Calculated properties

According to r²SCAN + spin-orbit coupling, triclinic C12H24N10O8Zn (P-1) has a VB spin splitting of 0.00 meV, a valence-band spin-splitting strength αv of 0.00 eV Å, a spin splitting of the conduction band of 0.00 meV and a linear spin-splitting coefficient of the conduction band of 0.00 eV Å. At the r²SCAN + spin-orbit coupling level, triclinic GaAl3O6 (P-1) shows a VB spin splitting of 0.00 meV, a valence-band spin-splitting strength αv of 0.00 eV Å, a spin splitting of the conduction band of 0.00 meV and a linear spin-splitting coefficient of the conduction band of 0.00 eV Å. At the r²SCAN + spin-orbit coupling level, RbTaWO6 (Ima2) shows a VB spin splitting of 0.00 meV, a valence-band spin-splitting strength αv of 0.05 eV Å, a spin splitting of the conduction band of 68 meV and a linear spin-splitting coefficient of the conduction band of 0.22 eV Å. At the r²SCAN + spin-orbit coupling level, rhombohedral Cs4CdBi2 (R-3m) shows a VB spin splitting of 0.00 meV, a valence-band spin-splitting strength αv of 0.00 eV Å, a spin splitting of the conduction band of 0.00 meV and a linear spin-splitting coefficient of the conduction band of 0.00 eV Å.